DFT results

5-layer stack of WSe2 in AbA CaC BcB CaC AbA stacking, stacking notation starts at the bottom, capitals mark anions
functional: r2SCAN+rVV10
distance between neighboring atomic planes at the interface of layers 1 and 2 from the bottom: 3.276 angstrom
distance between neighboring atomic planes at the interface of layers 2 and 3 from the bottom: 3.269 angstrom
distance between neighboring atomic planes at the interface of layers 3 and 4 from the bottom: 3.269 angstrom
distance between neighboring atomic planes at the interface of layers 4 and 5 from the bottom: 3.276 angstrom

6-layer stack of BN in Ab Bc Ab Bc Ab Bc stacking, stacking notation starts at the bottom, capitals mark anions
functional: rev-vdW-DF2
remark: not checked against measurements
distance between neighboring atomic planes at the interface of layers 1 and 2 from the bottom: 3.272 angstrom
distance between neighboring atomic planes at the interface of layers 2 and 3 from the bottom: 3.258 angstrom
distance between neighboring atomic planes at the interface of layers 3 and 4 from the bottom: 3.257 angstrom
distance between neighboring atomic planes at the interface of layers 4 and 5 from the bottom: 3.258 angstrom
distance between neighboring atomic planes at the interface of layers 5 and 6 from the bottom: 3.269 angstrom

5-layer stack of WS2 in AbA BcB CbC BcB CbC stacking, stacking notation starts at the bottom, capitals mark anions
functional: optB86b-vdW
remark: not checked against measurements
distance between neighboring atomic planes at the interface of layers 1 and 2 from the bottom: 3.066 angstrom
distance between neighboring atomic planes at the interface of layers 2 and 3 from the bottom: 3.074 angstrom
distance between neighboring atomic planes at the interface of layers 3 and 4 from the bottom: 3.075 angstrom
distance between neighboring atomic planes at the interface of layers 4 and 5 from the bottom: 3.076 angstrom

3L MoS2 (AbA/CaC/AcA), stacking notation starts at the bottom, capitals mark anions
functional: optB86b-vdW
remark: not checked against measurements
distance between neighboring atomic planes at the interface of layers 1 and 2 from the bottom: 3.039 angstrom
distance between neighboring atomic planes at the interface of layers 2 and 3 from the bottom: 3.060 angstrom